Simulation summary

[r²SCAN+rVV10] Ti₄Fe₂As₃(010) surface [Amm2, orthorhombic], slab thickness = 16.6 Å (remark: doubtful: it includes the strain energy of another functional's geometry): surface energy γ = 1.97 J/m^2
[GGA-PBEsol] Pd₅Se(100) surface [C2/m, monoclinic], slab thickness = 7.7 Å: surface energy γ = 0.83 J/m^2
[r²SCAN+SOC] V₂GaC MAX phase(101̄0) surface, slab thickness = 10.0 Å (remark: doubtful: it includes the strain energy of another functional's geometry): surface energy γ = 3.09 J/m^2
[SOGGA] Ag₄Cu(001) surface [Cmcm, orthorhombic], slab thickness = 6.0 Å (remark: doubtful: it includes the strain energy of another functional's geometry): surface energy γ = 1.27 J/m^2
[EAM (force field)] Pt7Ni2 [P-31m], (11-20) surface, 4.7 Å film: surface energy γ = 2.47 J/m^2
[PET-OMat-S (machine-learned potential)] Y2Ge3 [Immm], (001) surface, 12.5 Å film: surface energy γ = 1.42 J/m^2
[r²SCAN] CoAgCu(110) surface [C2/m, monoclinic], slab thickness = 10.1 Å: surface energy γ = 1.45 J/m^2
[GGA-PBEsol] TiFeSi [Pnma], (010) surface, 9.7 Å film: surface energy γ = 2.93 J/m^2
[PET-OMat-S (machine-learned potential)] Mg₆Si₂N(111) surface [Fm3̄m, cubic], slab thickness = 4.9 Å: surface energy γ = 0.65 J/m^2
[r²SCAN+rVV10] ScTaCo₂Bi₂(110) surface [Pmn2₁, orthorhombic], slab thickness = 7.7 Å: surface energy γ = 2.01 J/m^2
[r²SCAN] Sc₄NiCu₂Ga(112̄0) surface [R3̄m, rhombohedral], slab thickness = 11.4 Å: surface energy γ = 1.39 J/m^2
[r²SCAN+D3(BJ)] Li₃LaAs₂(101̄0) surface [P3̄m1, trigonal], slab thickness = 18.7 Å: surface energy γ = 1.39 J/m^2
[vdW-DF-C09] Pd₃In(311) surface [Pm3̄m, cubic], slab thickness = 4.8 Å (remark: doubtful: it includes the strain energy of another functional's geometry): surface energy γ = 1.90 J/m^2
[TM] CaZnGa₃(100) surface [I4̄m2, tetragonal], slab thickness = 8.3 Å (remark: doubtful: it includes the strain energy of another functional's geometry): surface energy γ = 1.13 J/m^2
[PET-MAD-S 1.6 (machine-learned potential)] Nb₃V₄Sn₂(112̄0) surface [P3̄m1, trigonal], slab thickness = 6.7 Å: surface energy γ = 2.14 J/m^2
[PET-MAD-S 1.6 (machine-learned potential)] HfTi₂Ga₂(100) surface [P4/mbm, tetragonal], slab thickness = 14.4 Å: surface energy γ = 2.23 J/m^2
[DFT-LDA] Ti₂Al₅(100) surface [C2/m, monoclinic], slab thickness = 11.3 Å (remark: doubtful: it includes the strain energy of another functional's geometry): surface energy γ = 2.01 J/m^2
[HISS] FeCoSi [Pnma], (010) surface, 5.6 Å film (remark: doubtful: it includes the strain energy of another functional's geometry): surface energy γ = 1.02 J/m^2
[optPBE-vdW] Co₂Ni₂Cu(101̄0) surface [P3̄m1, trigonal], slab thickness = 8.5 Å (remark: doubtful: it includes the strain energy of another functional's geometry): surface energy γ = 2.45 J/m^2
[r²SCAN+SOC] Pt2SnBi [P-6m2], (11-20) surface, 8.5 Å film: surface energy γ = 0.83 J/m^2
[r²SCAN+SOC] MgY₂Cu₂(100) surface [P4/mbm, tetragonal], slab thickness = 11.4 Å: surface energy γ = 1.32 J/m^2
[r²SCAN] MnP-type NiSi(001) surface, slab thickness = 11.0 Å: surface energy γ = 2.06 J/m^2
[GGA-PBEsol] RhPd8 [I4/mmm], (110) surface, 17.4 Å film: surface energy γ = 1.91 J/m^2
[GGA-PBEsol] Sr₃AsSb(100) surface [Pmmn, orthorhombic], slab thickness = 4.7 Å: surface energy γ = 0.66 J/m^2
[PET-OMat-S (machine-learned potential)] La2NiCuO6 [R-3], (11-20) surface, 10.9 Å film: surface energy γ = 0.79 J/m^2
[r²SCAN] InGa₃N₂As₂(112̄0) surface [P3m1, trigonal], slab thickness = 3.6 Å (remark: doubtful: the cells may differ in a second way, such as a distortion that only some of them made, so their differences needn't come from the stated change): surface energy γ = -0.02 J/m^2
[GGA-PBEsol] LaRhGeO(100) surface [P4/nmm, tetragonal], slab thickness = 6.2 Å: surface energy γ = 1.43 J/m^2
[PET-OMat-S (machine-learned potential)] In4AlN2As3 [R3m], (11-20) surface, 7.8 Å film: surface energy γ = 0.34 J/m^2
[r²SCAN] Y2Cr2C3 [C2/m], (010) surface, 8.4 Å film: surface energy γ = 2.19 J/m^2
[GGA-PBEsol] hcp Au [P63/mmc], (11-20) surface, 5.7 Å film (remark: doubtful): surface energy γ = 1.16 J/m^2 [measured: Au (fcc, Fm-3m): mean surface energy = 1.4 J/m² (solid surface tension)]
[vdW-DF3-opt2] Sr₄Mg₃Al(110) surface [P4/mmm, tetragonal], slab thickness = 14.3 Å (remark: doubtful: it includes the strain energy of another functional's geometry): surface energy γ = 0.60 J/m^2
[HSE12s] hexagonal FeGe(101̄1) surface [P6/mmm, hexagonal], slab thickness = 7.7 Å (remark: doubtful: it includes the strain energy of another functional's geometry): surface energy γ = 1.75 J/m^2